First-principles data

crystal & symmetry & case & method & remark & result & experimental value \\
\hline
YPtSn & F-43m & - & DFT-LDA & - & density of states within about 0.4 eV of the Fermi level 0.942 states/eV per atom & - \\
ZrNbCN & R3m & (11-20) surface plane, 9.6 Å film & r²SCAN & doubtful: it includes the strain energy of another functional's geometry & surface energy 2.83 J/m² & - \\
WO$_{3}$ (tungsten(VI) oxide) & Pmmn & Ta-for-W substitution (TaW), under -1% of biaxial strain in the (100) plane, 1 in 8 & DFT-LDA & doubtful: it includes the strain energy of another functional's geometry & substitution energy -0.59 eV & - \\
GeTe & - & sheet & GGA-PBE & - & ionization energy 4.23 eV & - \\
ZnPb & Pm-3m & (110) surface plane, 12.9 Å film & GGA-PBE & - & surface energy 0.36 J/m² & - \\
RhPb$_{2}$ & I4/mcm & (101) surface plane, 11.0 Å film & r²SCAN+rVV10 & - & density of states within about 0.2 eV of the Fermi level 0.590 states/eV per atom & - \\
HfZrTiMoSi$_{8}$ & P2 & - & r²SCAN & doubtful: it includes the strain energy of another functional's geometry & formation energy -0.46 eV per atom & - \\
rhombohedral cadmium metastannate & - & - & HSE06@PBE & - & calculated band gap 2.70 eV & band gap = 3.07 eV (ilmenite) \\
SiGe & R-3m & (10-10) surface, 3.4 Å film, hydrogen-capped & MACE-MPA-0 (machine-learned potential) & - & surface energy relative to the bulk and H2 molecules 0.234 J/m² & - \\
Al$_{2}$NP & R3m & - & PET-OMat-S (machine-learned potential) & - & elastic constant C44 55.27 GPa & - \\
ZrTiSe$_{3}$Te & Pm & 2D sheet, 3 layers & PBE+D3(BJ) & doubtful & work function 5.04 eV & - \\
Li$_{4}$SrP$_{2}$ & R-3m & - & GGA-PBEsol & - & lattice constant a 4.252 Å; lattice constant c 23.26 Å; density 2.425 g/cm³; mean distance to the nearest neighbour 2.585 Å; shortest distance between two atoms 2.466 Å & - \\